First-principles data

We ran r2SCAN+rVV10 on interstitial oxygen close to the interface of a-HfO₂ on 1L MoS₂ (interface 1, depth 5.5 Å into a-HfO₂, CN(Hf) = 1 and CN(O) = 1 for charge +1, CN(Hf) = 3 for charge -2) (remark: one site in one model; the glass itself may hold the carrier; includes a wider rearrangement of the stack; the defect moves or rebonds away from this site; its depth differs with its charge; the same calculation in HSE06 missed its lab check) and found that its transition level above valence band of monolayer MoS2 (0/-2) is 0.67 eV.
We ran HSE06+D3(BJ) on interstitial hydrogen close to the interface of a-SiO₂ on 1L MoS₂ (7.7 Å inside a-SiO₂ from interface 2, coordinated by 1 O (q = +1) or 1 Si (q = -1)) (remark: one site in one model; a metastable level; this method missed its lab check) and found that its transition level above valence band of monolayer MoS2 (0/-1) is 1.38 eV, its transition level below conduction band of monolayer MoS2 (0/-1) is 0.74 eV, its transition level above valence band of amorphous SiO2 (0/-1) is 4.11 eV and its transition level below conduction band of amorphous SiO2 (0/-1) is 3.36 eV.